Simulation summary

1. Ga2MoO6 (#136), interstitial magnesium atom (Mg_i): DFT-r2SCAN (remark: with one Ga atom pushed out of its site, with the framework broken) binding energy of a single interstitial Mg atom 3.60 eV
2. Sc2NiAl8 (#123), interstitial magnesium atom (Mg_i): DFT-r2SCAN binding energy of a single interstitial Mg atom -1.66 eV, insertion voltage for a single Mg atom -0.83 V, relaxation volume of one Mg interstitial 12.9 Å^3, change in the cell's net magnetic moment due to a single magnesium interstitial 0.00 Bohr magnetons
3. La2NiO4 (Cmce), interstitial Mg: r2SCAN+U (remark: with the framework broken) binding energy of a single interstitial Mg atom -0.31 eV
4. wurtzite GaN (P63mc), interstitial Mg: DFT-r2SCAN binding energy of a single interstitial Mg atom -6.23 eV, insertion voltage for a single Mg atom -3.12 V, relaxation volume of one Mg interstitial 21.2 Å^3, change in the cell's net magnetic moment due to a single magnesium interstitial 0.00 Bohr magnetons
5. Cd5TeSe4 (#156), interstitial magnesium atom (Mg_i): r2SCAN+rVV10 (remark: with one Cd atom pushed out of its site, may include the filling of a band, with the framework broken) binding energy of a single interstitial Mg atom -0.29 eV
6. Ga4SnSb2Te (#121), interstitial magnesium atom (Mg_i): r2SCAN+rVV10 (remark: with one Ga atom pushed out of its site, with the framework broken) binding energy of a single interstitial Mg atom -0.99 eV
7. Ga2BiP (#122), interstitial magnesium atom (Mg_i): r2SCAN+rVV10 (remark: with one Ga atom pushed out of its site, with the framework broken) binding energy of a single interstitial Mg atom -1.32 eV
8. m-zirconium oxide, interstitial magnesium atom (Mg_i): DFT-r2SCAN binding energy of a single interstitial Mg atom -3.01 eV, insertion voltage for a single Mg atom -1.50 V, relaxation volume of one Mg interstitial 9.0 Å^3, change in the cell's net magnetic moment due to a single magnesium interstitial 0.00 Bohr magnetons
9. LiTaO2 (#194), interstitial magnesium atom (Mg_i): DFT-r2SCAN (remark: with one Li atom pushed out of its site, may include the filling of a band) binding energy of a single interstitial Mg atom -5.03 eV, insertion voltage for a single Mg atom -2.52 V
10. Cr5N6 (#193), interstitial magnesium atom (Mg_i): DFT-r2SCAN (remark: may include the filling of a band) binding energy of a single interstitial Mg atom 1.69 eV, insertion voltage for a single Mg atom 0.85 V
11. Gd2WO6 (#19), interstitial magnesium atom (Mg_i): r2SCAN+U binding energy of a single interstitial Mg atom 0.56 eV, insertion voltage for a single Mg atom 0.28 V, relaxation volume of one Mg interstitial 6.7 Å^3, change in the cell's net magnetic moment due to a single magnesium interstitial 0.00 Bohr magnetons
12. Ca2Hf7O16 (#148), interstitial magnesium atom (Mg_i): DFT-r2SCAN binding energy of a single interstitial Mg atom -3.13 eV, insertion voltage for a single Mg atom -1.57 V, relaxation volume of one Mg interstitial 6.0 Å^3, change in the cell's net magnetic moment due to a single magnesium interstitial 2 Bohr magnetons